Ru3Al2 [I4/mmm]; r2SCAN, from the optical spectrum; plasma energy of the free electrons 4.56 eV
δ-Pd2Al3 [P-3m1]; r2SCAN, from the optical spectrum; plasma energy of the free electrons 5.89 eV
L12 YTl3; r2SCAN, from the optical spectrum; plasma energy of the free electrons 6.52 eV
Ag2ZnCl6 [C2]; r2SCAN+rVV10, from the optical spectrum; plasma energy of the free electrons 2.76 eV